Within DD-PBE0 on HSE06 geometries, a missing Ga atom in gallium(III) arsenide (charge -2, spin 1/2, about C3v symmetry, nucleus: Ga with 4 As at 2.43 to 2.48 Å, 4.61 Å from the atom with the most spin, mean of 6 alike) (remark: sensitive to the k-mesh; rough, as it's sensitive to the k-mesh; the isotropic part lacks core polarization) is found to have a ⁶⁹Ga isotropic hyperfine coupling of -7.15 MHz and a Ga-69 dipolar hyperfine constant A_dip (A∥ = A_iso + 2A_dip) of -0.15 MHz. Pt on Ga's site in wurtzite GaN (P63mc) (charge 0, spin 3/2, about C3v symmetry, nucleus: Ga with 4 N at 1.95 to 1.96 Å, 5.17 Å from the atom with the most spin) was studied in PBEsol on HSE06 geometries (remark: the isotropic part lacks core polarization), where its ⁶⁹Ga isotropic hyperfine coupling equals -1.97 MHz and its Ga-69 dipolar hyperfine constant A_dip (A∥ = A_iso + 2A_dip) equals 0.17 MHz. Within r2SCAN on HSE06 geometries, Al on Ga's site next to a vacancy of Zn in InGaZnO4 (P2/m) (Ga and Zn ordered in rows, charge -1, spin 1/2, about C1 symmetry, nucleus: Ga with 5 O at 1.87 to 2.15 Å, 1.9 Å from the atom with the most spin) (remark: this charge is never the stable one; the isotropic part lacks core polarization; in a test radical the isotropic part was over 25% off the all-electron value) is found to have a ⁶⁹Ga isotropic hyperfine coupling of -96.8 MHz and a Ga-69 dipolar hyperfine constant A_dip (A∥ = A_iso + 2A_dip) of -1.21 MHz. The complex formed by interstitial O and interstitial O in monoclinic gallia (charge -1, spin 1/2, about Ci symmetry, nucleus: Ga with 6 O at 1.93 to 2.13 Å, 2.6 Å from the atom with the most spin, mean of 2 alike) was studied in PBEsol on HSE06 geometries (remark: this charge is never the stable one; the isotropic part lacks core polarization), where its ⁶⁹Ga isotropic hyperfine coupling equals -6.30 MHz and its Ga-69 dipolar hyperfine constant A_dip (A∥ = A_iso + 2A_dip) equals 0.81 MHz.